DFT results

TiMnCoPt (Pmmm)
functional: DFT (r2SCAN)
remark: doubtful: it relaxed to a cell whose proportions differ from the given one's by over 8%
heat of formation: -0.60 eV atom⁻¹

Sn2TiSe5Te (P3m1, No. 156)
functional: r²SCAN+rVV10
heat of formation: -0.63 eV atom⁻¹

Sc5Pt4Sn (P4/mmm, No. 123)
functional: DFT (PBEsol)
heat of formation: -1.08 eV atom⁻¹

RuAsSe (P21, No. 4)
functional: hybrid DFT (HSE06)
remark: doubtful: it includes the strain energy of another functional's geometry
heat of formation: -0.64 eV atom⁻¹

Co4Ag3Al (Cm, No. 8)
functional: DFT (PBEsol)
heat of formation: 0.10 eV atom⁻¹

MnB2GeO6 (R-3, No. 148), FM state
functional: r²SCAN+rVV10
heat of formation: -2.31 eV atom⁻¹

IrCoSi (P4/nmm)
functional: DFT (r2SCAN)
heat of formation: -0.35 eV atom⁻¹

Ta2W7 (P-3m1, No. 164)
functional: PET-OMat-S (machine-learned potential)
heat of formation: -0.08 eV atom⁻¹

In2CoAu3Sn3 (P3m1, No. 156)
functional: r²SCAN+rVV10
remark: not the ground state
heat of formation: -0.03 eV atom⁻¹

La2Y2PtCu3 (Cm, No. 8)
functional: DFT (PBEsol)
heat of formation: -0.43 eV atom⁻¹

Cr5Co3 (Cmmm)
functional: DFT (PBEsol)
heat of formation: 0.08 eV atom⁻¹

WMo5N3 (P3m1)
functional: mBEEF
remark: doubtful: it includes the strain energy of another functional's geometry
heat of formation: -0.16 eV atom⁻¹